Simulation summary

LAK on r²SCAN geometries run on amorphous In-Ga-Zn-O (In:Ga:Zn = 2:3:1), In atom (bonded to 5 O; 3.18 Å from the defect) at interstitial H (charge -1; as H on metal; nearest metals In at 1.8 Å, In at 2.1 Å, Ga at 2.7 Å, Ga at 2.8 Å and In at 3.2 Å) (remark: such values missed their lab check, which had only other elements; a learned potential made the glass; the structure isn't a minimum in HSE06; usually not the lowest form at this charge; includes a lasting rearrangement of the glass) finished: ¹¹⁵In quadrupolar coupling constant C_Q = 253 MHz